compound  symmetry  case  functional  remark  surface energy σ [J m-2]
Y<sub>2</sub>Pd<sub>2</sub>Cu<sub>3</sub>  C2/m  (100) surface, 13.3 Å thick layer  r²SCAN  -  1.31
Zr<sub>3</sub>RuFe<sub>2</sub>  P4/mmm  (101) surface, 12.0 Å thick layer  HISS  doubtful: it includes the strain energy of another functional's geometry  2.10
Rb<sub>2</sub>Te<sub>5</sub>  C2/m  (001) surface, 15.3 Å thick layer  HSE  -  0.15
TaRhGe  Pnma  (010) surface, 5.7 Å thick layer  WC  doubtful: it includes the strain energy of another functional's geometry  2.72
MgIr<sub>2</sub>In  Fm-3m  (110) surface, 11.1 Å thick layer  optB88-vdW  doubtful: it includes the strain energy of another functional's geometry  1.89
RbCo<sub>3</sub>O<sub>6</sub>  C2/m  (010) surface, 16.8 Å thick layer  PET-OMat-S (machine-learned potential)  -  0.89
LiMgBN<sub>2</sub>  I-4m2  (100) surface, 7.6 Å thick layer  rMS-RPBEl  doubtful: it includes the strain energy of another functional's geometry  0.62
HgZnSe2  I-42d  (110) surface, 8.3 Å film  r2SCAN+SOC  doubtful: it includes the strain energy of another functional's geometry  0.29
AuCuZn<sub>2</sub>  Pmmn  (100) surface, 4.4 Å thick layer  PET-OMAD-S (machine-learned potential)  -  1.00
Y2MnAsO8  I-4m2  (100) surface, 10.6 Å film  LDA  doubtful: it includes the strain energy of another functional's geometry  0.75
RhAg<sub>2</sub>Zn<sub>5</sub>  I4/mmm  (100) surface, 5.9 Å thick layer  LDA  doubtful: it includes the strain energy of another functional's geometry  1.79
ZrAuIn  P6<sub>3</sub>mc  (11-20) surface, 4.6 Å thick layer  LDA  doubtful: it includes the strain energy of another functional's geometry  1.55
Zr<sub>3</sub>TiN<sub>4</sub>  I4/mmm  (100) surface, 4.5 Å thick layer  LDA  doubtful: it includes the strain energy of another functional's geometry  1.82
NbPt4Pd2  C2/m  (110) surface, 10.7 Å film  optPBE-vdW  doubtful: it includes the strain energy of another functional's geometry  1.93
ScPt<sub>2</sub>In  P4/mmm  (110) surface, 7.3 Å thick layer  PET-MAD-S 1.6 (machine-learned potential)  -  1.03
IrGa<sub>2</sub>  P-62m  (10-10) surface, 18.4 Å thick layer  HISS  doubtful: it includes the strain energy of another functional's geometry  1.59
RhSbO<sub>4</sub>  I4<sub>1</sub>md  (100) surface, 9.8 Å thick layer  GGA-PBEsol  -  1.13
Y8InSe4  I4/m  (101) surface, 7.5 Å film  r²SCAN  -  1.03
LaIr<sub>2</sub>GeSi  I4mm  (100) surface, 16.5 Å thick layer  HISS  doubtful: it includes the strain energy of another functional's geometry  1.86
Mg<sub>6</sub>PtAg<sub>2</sub>  P-3m1  (10-10) surface, 4.1 Å thick layer  HSE  doubtful: it includes the strain energy of another functional's geometry  0.95
Zr<sub>2</sub>TaFe  P4mm  (110) surface, 8.8 Å thick layer  r²SCAN  -  1.82
InSn<sub>3</sub>  I4/mmm  (100) surface, 7.0 Å thick layer  r²SCAN  -  0.34
WTi3Mo2C6  C2/m  (100) surface, 4.6 Å film  HSE  doubtful: it includes the strain energy of another functional's geometry  3.37
Zr4NbC4  I4/m  (001) surface, 4.7 Å film  PET-OMat-S (machine-learned potential)  -  1.62